Computed values

ScRh3 (Pm-3m), (311) surface, 5.8 Å film / LDA / WF 4.05 eV
barium metavanadate (#12), (010) slab, slab thickness = 5.6 Å / HSE06 / conduction band minimum below the vacuum level 3.47 eV